Computed values

| formula | system | method | remark | result |
|---|---|---|---|---|
| clean (110) surface of tungsten | Mo(CO)6 adsorbed on a full inhibitor layer of benzenethiol (bound by PhSH → C6H5S* + ½ H2; 2.0 per nm²), less one molecule per cell,, in-plane cell area 1.48 nm² | transition-state theory on r2SCAN+rVV10 | not checked against measurements; the adsorbed molecule has taken so much charge that it has all but reacted; with estimated vibrations | Arrhenius activation energy of molecular desorption (250 °C) 5.53 eV; log10 of the prefactor of molecular desorption in s⁻¹ (250 °C) 19.5; log10 of the rate constant of molecular desorption in s⁻¹ (150 °C) -46.4; log10 of the rate constant of molecular desorption in s⁻¹ (250 °C) -33.7; log10 of the rate constant of molecular desorption in s⁻¹ (350 °C) -25.2 |
| amorphous HfO2 with 6.7×10¹⁴ OH/cm² | (cyclopentadienyl)trimethoxohafnium adsorbed on a full inhibitor layer of aniline (bound by aniline + OH* → C6H6N* + H2O; 4.2 per nm²), less one molecule per cell,, in-plane cell area 1.19 nm² | transition-state theory on optB88-vdW//r2SCAN+rVV10 | not checked against measurements; it binds more strongly between the inhibitors; one patch of a glass that a learned potential made; rates may be too high at low temperature; with estimated vibrations | Arrhenius activation energy of molecular desorption (250 °C) 1.10 eV; log10 of the rate constant of molecular desorption in s⁻¹ (150 °C) 5.2; log10 of the rate constant of molecular desorption in s⁻¹ (250 °C) 7.7; log10 of the rate constant of molecular desorption in s⁻¹ (350 °C) 9.4 |
| amorphous SiO2 with 4.1×10¹⁴ OH/cm² | hydridodimethylaluminium adsorbed on a full inhibitor layer of (dimethylamino)trimethylsilane (bound by SiMe3(NMe2) + H* → SiC3H9* + C2H7N; 2.8 per nm²), less one molecule per cell,, in-plane cell area 1.45 nm² | transition-state theory on HSE06-D3(BJ)//r2SCAN+rVV10 | not checked against measurements; one patch of a glass that a learned potential made; the slab has a lower form; with estimated vibrations | Arrhenius activation energy of molecular desorption (250 °C) 0.93 eV; log10 of the rate constant of molecular desorption in s⁻¹ (150 °C) 7.8; log10 of the rate constant of molecular desorption in s⁻¹ (250 °C) 10.0; log10 of the rate constant of molecular desorption in s⁻¹ (350 °C) 11.4 |
| TiN (100), bare | bis(acetylacetonato)dioxomolybdenum adsorbed on a full inhibitor layer of aniline (bound by aniline → C6H6N* + ½ H2; 4.5 per nm²), less one molecule per cell,, in-plane cell area 1.78 nm² | transition-state theory on optB88-vdW//r2SCAN+rVV10 | not checked against measurements; it binds more strongly between the inhibitors; its electronic state is in doubt; rates may be too high at low temperature; with estimated vibrations | Arrhenius activation energy of molecular desorption (250 °C) 1.01 eV; log10 of the rate constant of molecular desorption in s⁻¹ (150 °C) 6.5; log10 of the rate constant of molecular desorption in s⁻¹ (250 °C) 8.8; log10 of the rate constant of molecular desorption in s⁻¹ (350 °C) 10.4 |